- CdS0.3125Se0.6875/ZnS0.1875Te0.8125 on ZnTe(001): HSE06 + spin-orbit coupling conduction-band offset (second layer minus the first layer) 1.073 eV, valence-band offset (first layer minus the second layer) -0.813 eV, calculated band gap E_g of the first layer 1.523 eV, calculated band gap E_g of the second layer 1.783 eV
- AlGaSb (18.75% Al)/AlGaSb (62.5% Al) interface, pseudomorphic on Al0.1875Ga0.8125Sb(001): HSE06 + spin-orbit coupling conduction-band offset (second layer minus the first layer) 0.319 eV, valence-band offset (first layer minus the second layer) 0.195 eV, calculated band gap E_g of the first layer 0.791 eV, calculated band gap E_g of the second layer 1.305 eV
- InGaAs (37.5% In)/InAlAs (75% In) interface, pseudomorphic on InP(001): HSE06 + spin-orbit coupling conduction-band offset (second layer minus the first layer) 0.169 eV, valence-band offset (first layer minus the second layer) 0.108 eV, calculated band gap E_g of the first layer 0.602 eV, calculated band gap E_g of the second layer 0.878 eV
- KNb0.25Sb0.75O3/NaTaO3 on NaTaO3(001): a dielectric-dependent hybrid + spin-orbit coupling (remark: this method failed a lab check: barrier for electrons) conduction-band offset (second layer minus the first layer) 0.969 eV
- AlAsP (25% P)/In0.375Al0.1875Ga0.4375As0.5P0.5 interface, pseudomorphic on GaAs(001): HSE06 + spin-orbit coupling conduction-band offset (second layer minus the first layer) 0.165 eV, valence-band offset (first layer minus the second layer) -0.390 eV, calculated band gap E_g of the first layer 1.941 eV, calculated band gap E_g of the second layer 1.715 eV
- In0.6875Ga0.3125As/In0.25Al0.75As0.6875Sb0.3125 on InP(001): HSE06 + spin-orbit coupling conduction-band offset (second layer minus the first layer) 1.040 eV, valence-band offset (first layer minus the second layer) 0.052 eV, calculated band gap E_g of the first layer 0.477 eV, calculated band gap E_g of the second layer 1.570 eV
- Al0.5625Ga0.4375As0.375P0.625/InAlP (31.25% In) interface, pseudomorphic on GaP(001): HSE06 + spin-orbit coupling conduction-band offset (second layer minus the first layer) -0.159 eV, valence-band offset (first layer minus the second layer) 0.238 eV, calculated band gap E_g of the first layer 1.904 eV, calculated band gap E_g of the second layer 1.983 eV
- GaAsSb (6.25% Sb)/AlAsSb (6.25% Sb) interface, pseudomorphic on GaAs(110): HSE06 + spin-orbit coupling conduction-band offset (second layer minus the first layer) 0.096 eV, valence-band offset (first layer minus the second layer) 0.523 eV, calculated band gap E_g of the first layer 1.146 eV, calculated band gap E_g of the second layer 1.765 eV